Calculated properties

[PBE+D4] Al2B2N3As [R3m, No. 160], at 2 GPa: volume = 10.0 Å³ per atom